First-principles data

Task: estimate the DFT (r2SCAN) result for ZrTi2Ru (P4/mmm).
Answer: magnetization M 0.00 μB/atom

Q: What does r2SCAN+rVV10 give for orthorhombic BaMnS$_{2}$ (barium manganese sulfide) (Cmcm)?
A: The magnetization M is 0.00 μB/atom.

Q: What does r2SCAN+rVV10 give for orthorhombic CsAuTiSe$_{3}$ (cesium gold titanium selenide) (Cmcm) (remark: the magnetic order is undecided)?
A: The magnetization M is 0.02 μB/atom.

Task: estimate the DFT (r2SCAN) result for orthorhombic NaTlS$_{2}$ (sodium thallium sulfide) (Pna2$_{1}$).
Answer: magnetization M 0.00 μB/atom

Q: What does DFT (r2SCAN) give for cubic BaPtP (barium platinum phosphide) (P2$_{1}$3)?
A: The magnetization M is 0.00 μB/atom.

Task: estimate the DFT (r2SCAN) result for cubic intermetallic Hf$_{2}$ReIr (Fm$\bar{3}$m).
Answer: magnetization M 0.00 μB/atom

Task: estimate the r2SCAN+rVV10 result for TcBr4 (I4/mmm).
Answer: magnetization M 0.60 μB/atom

Task: estimate the rev-vdW-DF2 result for YZr5C2N (P3m1).
Answer: magnetization M 0.00 μB/atom

Q: What does DFT (r2SCAN) give for tetragonal intermetallic CaAu$_{5}$In (I$\bar{4}$m2)?
A: The magnetization M is 0.00 μB/atom.

Q: What does r2SCAN+U give for rhombohedral NiTiF$_{6}$ (nickel titanium fluoride) (R$\bar{3}$)?
A: The magnetization M is 0.00 μB/atom.

Q: What does r2SCAN+rVV10 give for triclinic Ra(PF$_{6}$)$_{2}$ (P$\bar{1}$)?
A: The magnetization M is 0.00 μB/atom.

Task: estimate the DFT (r2SCAN) result for CsCuH2 (Immm).
Answer: magnetization M 0.00 μB/atom

Q: What does DFT-PBE give for orthorhombic CsLi$_{4}$Cl$_{5}$ (cesium lithium chloride) (Amm2)?
A: The magnetization M is 0.00 μB/atom.

Q: What does r2SCAN+rVV10 give for Pb4HgS5 (P1)?
A: The magnetization M is 0.00 μB/atom.

Task: estimate the r2SCAN+U result for orthorhombic CdNi$_{4}$Mn$_{7}$F$_{24}$ (cadmium nickel manganese fluoride) (Cmm2).
Answer: magnetization M 0.00 μB/atom

Q: What does DFT (r2SCAN) give for alpha-NiAs$_{2}$?
A: The magnetization M is 0.00 μB/atom.

Task: estimate the DFT-PBEsol result for cubic VRuGe (vanadium ruthenium germanide) (F$\bar{4}$3m) (remark: the magnetic order is undecided).
Answer: magnetization M 0.11 μB/atom

Task: estimate the DFT-PBEsol result for orthorhombic intermetallic Pd$_{2}$PbSn$_{3}$ (Fmm2).
Answer: magnetization M 0.00 μB/atom

Task: estimate the DFT (r2SCAN) result for CaAlSiO4F (C2/c).
Answer: magnetization M 0.00 μB/atom

Task: estimate the DFT (r2SCAN) result for Cs2NaLiF4 (C2).
Answer: magnetization M 0.00 μB/atom

Q: What does r2SCAN+U give for LiMnVO5 (C2)?
A: The magnetization M is 0.00 μB/atom.

Q: What does DFT-PBE give for orthorhombic ZrFeSi$_{3}$ (zirconium iron silicide) (Cmmm)?
A: The magnetization M is 0.00 μB/atom.

Task: estimate the r2SCAN+rVV10 result for orthorhombic NbI$_{3}$ (niobium iodide) (Pmmn).
Answer: magnetization M 0.00 μB/atom

Q: What does DFT (r2SCAN) give for trigonal K$_{2}$MoO$_{4}$ (potassium molybdenum oxide) (P$\bar{3}$m1)?
A: The magnetization M is 0.00 μB/atom.